First-principles data

Within PBEsol, sarcopside-type Ni₃P₂O₈ (P2₁/c, monoclinic) is found to have a d_min(Ni–first shell) of 1.989 Å and a maximum distance from Ni to its first-shell neighbors of 2.145 Å.
monoclinic Fe₃NiP₄ (Pm, monoclinic) was studied in PBEsol, where its d_min(Ni–first shell) equals 2.213 Å and its maximum distance from Ni to its first-shell neighbors equals 2.746 Å.
Within PBE, monoclinic NiFe (P2/m, monoclinic) is found to have a d_min(Ni–first shell) of 2.488 Å and a maximum distance from Ni to its first-shell neighbors of 2.552 Å.
Within PBEsol, RuNiSi2 (P21) is found to have a d_min(Ni–first shell) of 2.354 Å and a maximum distance from Ni to its first-shell neighbors of 2.881 Å.
Within PBEsol, monoclinic Ni₃Sn₄ (C2/m, monoclinic) is found to have a d_min(Ni–first shell) of 2.518 Å and a maximum distance from Ni to its first-shell neighbors of 2.732 Å.
Within PBE, monoclinic Fe₃NiB₄ (Cm, monoclinic) is found to have a d_min(Ni–first shell) of 2.115 Å and a maximum distance from Ni to its first-shell neighbors of 2.233 Å.
Within PBE, Pt2PdNiSi4 (Pm) is found to have a d_min(Ni–first shell) of 2.363 Å and a maximum distance from Ni to its first-shell neighbors of 2.875 Å.
Within LDA, monoclinic PdNiGe₂ (P2₁/m, monoclinic) is found to have a d_min(Ni–first shell) of 2.306 Å and a maximum distance from Ni to its first-shell neighbors of 2.858 Å.
monoclinic PdNiGeSi (Pm, monoclinic) was studied in PBEsol, where its d_min(Ni–first shell) equals 2.374 Å and its maximum distance from Ni to its first-shell neighbors equals 2.880 Å.
Within PBE, monoclinic PdNi₃Ge₂Si₂ (Pm, monoclinic) is found to have a d_min(Ni–first shell) of 2.316 Å and a maximum distance from Ni to its first-shell neighbors of 2.835 Å.
Within PBEsol, monoclinic Fe₇Co₄Ni₃ (Pm, monoclinic) is found to have a d_min(Ni–first shell) of 2.460 Å and a maximum distance from Ni to its first-shell neighbors of 2.513 Å.
Ti2WNiSi4 (Pm) was studied in PBEsol, where its d_min(Ni–first shell) equals 2.283 Å and its maximum distance from Ni to its first-shell neighbors equals 2.855 Å.
Within r2SCAN, monoclinic NiAl₅ (C2/m, monoclinic) is found to have a d_min(Ni–first shell) of 2.714 Å and a maximum distance from Ni to its first-shell neighbors of 2.765 Å.
monoclinic PtNi₃Si₄ (Pm, monoclinic) was studied in PBEsol, where its d_min(Ni–first shell) equals 2.241 Å and its maximum distance from Ni to its first-shell neighbors equals 2.756 Å.